| formula | space group | system | theory | density of states within about 0.4 eV of the Fermi energy [states/eV per atom] | energy difference ΔE with respect to the unstrained lattice [meV per atom] | half-trace of the in-plane stress tensor (compression negative) [GPa] |
|---|---|---|---|---|---|---|
| Ta₃WMo₄N₄ | P4mm | biaxial ε_∥ = +1.5%, (001) plane | GGA-PBEsol | 0.331 | 10.50 | 9.367 |